DFT results

Pd2Pb in P6_3/mmc, under biaxial strain of -2% in the (0001) plane; SevenNet-l3i5 (machine-learned potential); energy relative to the unstrained structure 10.04 meV atom⁻¹; average in-plane normal stress (+ tensile, − compressive) -4.546 GPa